Computed values

- wurtzite AlN (P63mc), Li on Al's site next to O on N's site, charge 0, spin 1/2, about Cs symmetry, nucleus: N with 3 Al at 1.89 Å and 1 Li at 2.35 Å, with the most spin: HSE06 isotropic ¹⁴N hyperfine coupling a 21.1 MHz, axial ¹⁴N hyperfine coupling b (A∥ = a + 2b) 34.4 MHz, quadrupole coupling eQVzz/h of ¹⁴N 5.45 MHz, field-gradient asymmetry η 0.01, net spin on the atom (in its Voronoi cell) 0.738 electrons, net s spin on the atom (in its PAW sphere) 0.017 electrons